First-principles data

compound; symmetry; method; result
orthorhombic BaVF5; P212121, no. 19; r²SCAN+U; "electrons per atom (filled shells, Ba 5p) 6.0; band centre from the valence band top (filled shells, Ba 5p) -11.55 eV; electrons per atom (filled shells, V 3d) 2.9; band centre from the valence band top (filled shells, V 3d) -2.35 eV; electrons per atom (filled shells, F 2p) 5.7; band centre from the valence band top (filled shells, F 2p) -4.64 eV"
K2PbSnSb2; P3m1; r²SCAN+rVV10; "electrons per atom (filled shells, Sn 5s) 1.8; band centre from the valence band top (filled shells, Sn 5s) -6.92 eV; electrons per atom (filled shells, Sn 5p) 2.4; band centre from the valence band top (filled shells, Sn 5p) -2.85 eV; electrons per atom (filled shells, Sb 5s) 1.7; band centre from the valence band top (filled shells, Sb 5s) -9.19 eV"
monoclinic Ca2PbF8; C2/m, no. 12; r²SCAN; "electrons per atom (filled shells, Pb 6s) 0.8; band centre from the valence band top (filled shells, Pb 6s) -6.56 eV; electrons per atom (filled shells, Pb 6p) 0.6; band centre from the valence band top (filled shells, Pb 6p) -3.39 eV; electrons per atom (filled shells, F 2p) 5.7; band centre from the valence band top (filled shells, F 2p) -1.57 eV"
orthorhombic CaAuSn; Pnma, no. 62; r²SCAN; "electrons per atom (filled shells, Au 5d) 9.7; band centre from the Fermi level (filled shells, Au 5d) -4.96 eV; electrons per atom (filled shells, Sn 5s) 1.6; band centre from the Fermi level (filled shells, Sn 5s) -7.65 eV; electrons per atom (filled shells, Sn 5p) 3.6; band centre from the Fermi level (filled shells, Sn 5p) -2.71 eV"
rhombohedral Sc4Pt2AuZn; R-3m, no. 166; r²SCAN; "electrons per atom (filled shells, Zn 3d) 9.9; band centre from the Fermi level (filled shells, Zn 3d) -7.44 eV"
Ca4PdAu3; I4/mmm; r²SCAN; "electrons per atom (filled shells, Pd 4d) 9.7; band centre from the Fermi level (filled shells, Pd 4d) -2.72 eV; electrons per atom (filled shells, Au 5d) 9.8; band centre from the Fermi level (filled shells, Au 5d) -4.83 eV"
monoclinic BiGaAl2S6; C2/c, no. 15; r²SCAN+rVV10; "electrons per atom (filled shells, Al 3p) 1.6; electrons per atom (filled shells, S 3p) 4.7; band centre from the valence band top (filled shells, S 3p) -2.48 eV"
rhombohedral K3Bi3SnTe8; R-3m, no. 166; r²SCAN+rVV10; "electrons per atom (filled shells, K 3p) 6.0; band centre from the valence band top (filled shells, K 3p) -13.81 eV; electrons per atom (filled shells, Bi 6s) 2.0; band centre from the valence band top (filled shells, Bi 6s) -10.20 eV; electrons per atom (filled shells, Bi 6p) 2.5; electrons per atom (filled shells, Sn 5s) 1.4"